Compound  Symmetry  System  Theory  Remark  Result
CoAg  P6̄m2, hexagonal  -2.4% axial strain in the [11̄00] direction  SevenNet-0 (machine-learned potential)  -  E_strained − E_unstrained 3.843 meV per atom; uniaxial stress (+ tensile, − compressive) -3.436 GPa
Nb₄BPTe₂  P3̄m1, trigonal  +1.5% biaxial (0001) strain at constant perpendicular cell length  DFT-PBE  doubtful  E_strained − E_unstrained 6.127 meV per atom
platinum diselenide  -  2D form, isotropic in-plane strain of -2%  GFN1-xTB (tight binding)  -  E_strained − E_unstrained 6.993 meV per atom; mean in-plane stress (σxx + σyy)/2 (negative in compression) -1.429 N/m
CoNi3Si2  P21/m  +1.2% biaxial strain in the (001) plane  PET-OMat-S (machine-learned potential)  -  E_strained − E_unstrained 2.951 meV per atom; average in-plane stress (tensile positive) 3.566 GPa
YSc₄N₅  Immm, orthorhombic  biaxially strained by -1.6% in the (001) plane  DFT-r2SCAN  -  E_strained − E_unstrained 9.569 meV per atom; average in-plane stress (tensile positive) -7.753 GPa
Hf3ZrO8  Amm2  +0.75% biaxial strain in the (001) plane  DFT-PBE  -  E_strained − E_unstrained 1.984 meV per atom; average in-plane stress (tensile positive) 4.086 GPa
Fe₃NiB₄  Imm2, orthorhombic  biaxially strained by +1.2% in the (010) plane  SevenNet-l3i5 (machine-learned potential)  -  E_strained − E_unstrained 1.762 meV per atom; average in-plane stress (tensile positive) 2.805 GPa
ordered Si₀.₅Ge₀.₅  Pmma, orthorhombic  uniaxial ε_[001] = +3.6%, ε⊥ = 0  Tersoff (force field)  -  E_strained − E_unstrained 11.56 meV per atom; uniaxial stress (+ tensile, − compressive) 4.743 GPa
Hf2TiS6  C2/m  -2% biaxial strain in the (001) plane  PBE+D3(BJ)  -  E_strained − E_unstrained 9.631 meV per atom; average in-plane stress (tensile positive) -3.756 GPa
Sn₃V₂O₈  -  2D form, isotropic in-plane strain of +2.4%  PET-OMat-S (machine-learned potential)  -  E_strained − E_unstrained 2.470 meV per atom; mean in-plane stress (σxx + σyy)/2 (negative in compression) 0.584 N/m
Fe₄PtNi₅  P2/m, monoclinic  biaxially strained by -3% in the (100) plane  SevenNet-0 (machine-learned potential)  -  E_strained − E_unstrained 20.67 meV per atom; average in-plane stress (tensile positive) -9.471 GPa
Ti2MoVSi4  Pmm2  +1.5% biaxial strain in the (010) plane  PET-OMAD-S (machine-learned potential)  -  E_strained − E_unstrained 3.892 meV per atom; average in-plane stress (tensile positive) 2.672 GPa